Calculated properties

Y2HfS5 (Pnma), (011) surface
functional: r2SCAN+rVV10
semilocal IP: 4.86 eV
electron affinity E_ea calculated with a semilocal XC functional: 3.35 eV